Formula  Space group  Case  Functional  Result
fct CoPt(101)  -  8.7 Å thick  DFT-PBE  mean density of states in a window of roughly ±0.2 eV centred on EF 1.215 states/eV per atom; DOS spin polarization near EF -67.85 %; largest atomic spin magnetic moment 1.951 μB
Co2NiSi6  P-3m1  (11-20) surface, 7.6 Å film  DFT-PBE  mean density of states in a window of roughly ±0.2 eV centred on EF 0.555 states/eV per atom
FeNiB2  -  (010) film, about 9 Å thick (on the ordered crystal's own axes), with Mn for the outermost Fe  DFT-PBE  mean density of states in a window of roughly ±0.2 eV centred on EF 0.439 states/eV per atom; DOS spin polarization near EF -14.73 %; largest atomic spin magnetic moment 2.050 μB
chromium niobium selenide (CrNbSe4)  P2/m  freestanding sheet, 2L  DFT-PBE  mean density of states in a window of roughly ±0.2 eV centred on EF 0.340 states/eV per atom; DOS spin polarization near EF 8.04 %; largest atomic spin magnetic moment 2.976 μB